Ca2 In1 Zn5 (Cmcm) | DFT (r2SCAN) | free-carrier plasma energy without interband screening 4.21 eV | lowest of the three principal unscreened plasma energies 3.17 eV | position of the lowest plasmon resonance 11.54 eV | plasmonic FOM (−Re ε/Im ε) at 633 nm 0.73 | solar absorptance αs (opaque) 29 % | light transmittance τv of a 10 nm layer 31 %
Bi2 In2 La5 (Cmce) | r2SCAN+rVV10 | absolute local spin moment on La including SOC 0.10 μB | total ms (with SOC) 1.03 μB per formula unit